Computed values

AgRhS2 in No. 166; HISS; mean electron mass: 0.34 m_e
K2Li2SnTe4 in No. 21; DFT-PBEsol; mean electron mass: 0.28 m_e
CsYS2O8 in No. 164; r2SCAN+D3(BJ)-ATM; mean electron mass: 0.87 m_e
Tl2ICl in No. 38; TASK; mean electron mass: 0.68 m_e